Calculated properties

- PdPtGe (P4/nmm), (100) surface, 3.8 Å film: DFT (PBEsol) work function 4.90 eV
- Ir4TiSc3 (110) (No. 123), film thickness 10.9 Å: r2SCAN meta-GGA work function 4.21 eV
- Mo2Nb6Ta (100) (No. 12), film thickness 19.5 Å: HSEsol work function 3.82 eV
- Mg4Ag5Sn (P4/mmm), (110) surface, 4.8 Å film: r²SCAN+D3(BJ)-ATM work function 3.93 eV
- GaZnAu6Ba2 (11-20) (No. 166), film thickness 10.3 Å: r2SCAN meta-GGA work function 4.00 eV
- Ni3PtFe3Mn (110) (No. 99), film thickness 5.5 Å: WC work function 4.53 eV
- CuPdZrMg (110) (No. 216), film thickness 6.8 Å: DFT-LDA work function 3.98 eV
- ZnCuOS (11-20) (No. 156), film thickness 8.3 Å: DFT-LDA work function 6.00 eV
- In2IrLa (010) (No. 63), film thickness 10.2 Å: DFT (PBEsol) work function 3.22 eV
- TiF, substitutional Br on the F site in a sheet, 1/18 substitution: r2SCAN meta-GGA work function 4.05 eV
- Ni6CoFe3 (010) (No. 11), film thickness 8.0 Å: r²SCAN+rVV10 work function 5.01 eV
- PdRh (10-11) (No. 164), film thickness 9.1 Å: DFT-LDA work function 5.08 eV
- Mo13W2 (001) (No. 2), film thickness 12.8 Å: DFT (PBEsol) (remark: doubtful: a label or description may not fit the structure that was computed) work function 3.97 eV
- Cu5Ag (010) (No. 38), film thickness 3.9 Å: DFT (PBEsol) work function 4.53 eV
- W4C3 (11-20) (No. 166), film thickness 6.0 Å: HSE06 hybrid DFT work function 4.52 eV
- IrScY (10-10) (No. 189), film thickness 12.2 Å: DFT (PBEsol) work function 2.99 eV
- V2WFe (Fm-3m), (110) surface, 6.2 Å film: r²SCAN+rVV10 (remark: doubtful) work function 4.73 eV
- Nb3ZrN4 (11-20) (No. 187), film thickness 7.5 Å: r2SCAN meta-GGA work function 3.86 eV
- AlPd3Sc2 (10-10) (No. 164), film thickness 7.8 Å: r2SCAN meta-GGA work function 3.80 eV
- PtTa2S4Se2 (C2/m), sheet, 2 layers: r²SCAN+SOC work function 5.25 eV
- InNbTi2 (110) (No. 123), film thickness 7.1 Å: MS1 work function 4.35 eV
- CdNaAs (001) (No. 62), film thickness 12.0 Å: DFT (PBEsol) work function 3.27 eV
- GaIn5TeSe5, neutral In vacancy (site 3 of 5) in a sheet, 36-atom simulation cell: r2SCAN meta-GGA (remark: doubtful) work function 5.72 eV
- AlAg2Y (110) (No. 225), film thickness 9.5 Å: r²SCAN+rVV10 work function 3.68 eV
- CoRhP (100) (No. 129), film thickness 19.2 Å: r2SCAN meta-GGA work function 4.96 eV
- Ag8In (I4/mmm), (100) surface, 17.3 Å film: r²SCAN+D3(BJ)-ATM work function 4.09 eV
- SrSc4Ni5 (P4/mmm), (110) surface, 4.5 Å film: r2SCAN meta-GGA work function 2.86 eV
- CuAu5 (110) (No. 123), film thickness 4.0 Å: HISS (remark: doubtful) work function 5.20 eV
- Ni7W6 (10-11) (No. 166), film thickness 8.0 Å: r2SCAN meta-GGA work function 4.59 eV
- Cu7Ag3 (110) (No. 99), film thickness 7.7 Å: BEEF-vdW work function 4.60 eV
- Al12Si (Im-3), (001) surface, 3.8 Å film: DFT (PBEsol) work function 3.99 eV
- Sn3Ni2, (0001)-cut slab, around 12 angstroms thick, outermost tin swapped out for germanium: DFT-LDA work function 4.54 eV